Computed values

At the r2SCAN level, ordered Mg₂.₅Zn₀.₅Sn₂ [P4/mmm, no. 123] shows a resistivity times mean free path along worst axis of 9.57 ×10⁻¹⁶ Ω m².
At the r2SCAN level, Yb₂CuGe₆ [Amm2, no. 38] shows a resistivity times mean free path along worst axis of 46.0 ×10⁻¹⁶ Ω m².
At the r2SCAN level, Mg3WPd12 [P4/mmm] shows a resistivity times mean free path along worst axis of 25.4 ×10⁻¹⁶ Ω m².
According to r2SCAN, Zr3Tc2Al [P4/mmm] has a resistivity times mean free path along worst axis of 27.2 ×10⁻¹⁶ Ω m².
At the r2SCAN+rVV10 level, La₃ZrSb₅ [P6₃/mcm, no. 193] shows a resistivity times mean free path along worst axis of 60.8 ×10⁻¹⁶ Ω m².
At the r2SCAN level, CaAuSn2 [Cmcm] shows a resistivity times mean free path along worst axis of 26.5 ×10⁻¹⁶ Ω m².
At the r2SCAN level, Sr3Ca12Ag [P4/mmm] shows a resistivity times mean free path along worst axis of 29.9 ×10⁻¹⁶ Ω m² and a spin polarisation of current of 0.0 %.
According to r2SCAN, Mg₂Cu₃Ge₂ [C2/m, no. 12] has a resistivity times mean free path along worst axis of 18.2 ×10⁻¹⁶ Ω m².
According to r2SCAN, Ni9Ge2Si [P4/mmm] has a resistivity times mean free path along worst axis of 32.4 ×10⁻¹⁶ Ω m² and a spin polarisation of current of -6 %.
According to r2SCAN, Ta2PdPt [Cmmm] has a resistivity times mean free path along worst axis of 8.75 ×10⁻¹⁶ Ω m².
At the r2SCAN level, Mg₄IrCu₂ [R3̄m, no. 166] shows a resistivity times mean free path along worst axis of 14.4 ×10⁻¹⁶ Ω m².
At the r2SCAN level, AgGa₅Al₂ [P1, no. 1] shows a resistivity times mean free path along worst axis of 12.4 ×10⁻¹⁶ Ω m².
According to r2SCAN+rVV10, TiTa₂Se₄S₂ [P3m1, no. 156] has a resistivity times mean free path along worst axis of 161 ×10⁻¹⁶ Ω m² and a spin polarisation of current of 12 %.
According to r2SCAN, AcPd4H6 [P1] has a resistivity times mean free path along worst axis of 44.4 ×10⁻¹⁶ Ω m².
According to r2SCAN, ordered Ta₁.₅Nb₁.₅Sn [Pmm2, no. 25] has a resistivity times mean free path along worst axis of 13.0 ×10⁻¹⁶ Ω m².
According to r2SCAN, Cu5Au6Sb [P2/m] has a resistivity times mean free path along worst axis of 14.3 ×10⁻¹⁶ Ω m².